Computed values

r²SCAN+SOC gives Hf3CN2 (Immm) a DOS within ~0.2 eV of E_F of 0.248 states/eV per atom.